## V (100)–1L MoSSe (Se side down) interface
r2SCAN+rVV10 with HSE06 band edges results
remark: the sheet didn't stay whole; this method failed a lab check: a barrier's change between two contacts, against spectra
electron barrier: 1.18 eV
hole barrier: 0.770 eV

## R-3m Bi(0001) on Pnma MoO3(100)
r2SCAN+rVV10 with HSE06 band edges results
remark: this method failed a lab check: a barrier's change between two metals on one substrate
electron barrier: 0.291 eV
hole barrier: 2.91 eV

## trigonal Ti6O (10-10) on an α-GaF3 (01-12) substrate
r2SCAN+rVV10 with HSE06 band edges results
remark: this method failed a lab check: a barrier's change between two metals on one substrate
electron barrier: 0.688 eV
hole barrier: 7.07 eV

## α-W (110) on a tetragonal TmOI (001) substrate
r2SCAN+rVV10 with HSE06 band edges results
remark: this method failed a lab check: a barrier's change between two metals on one substrate; 4f levels left out
electron barrier: 0.842 eV
hole barrier: 3.17 eV